HSE06 predicts that Si_C near the nitrided SiO2/4H-SiC(11-20) interface (4H-SiC side of interface 2, depth 5.3 Å, site with 4 Si neighbors) (remark: one site in one model) has a total spin moment in charge state 0 of 0.00 μ_B, a nearest-neighbour distance of the Si atom (Si–Si), q = 0 of 2.151 Å and an intrinsic atomic orbital (IAO) partial charge of Si in charge state 0 of -0.26 e.